Computed values

TaAsO5 (C2/c)
functional: r2SCAN
volume: 13.6 Å³/atom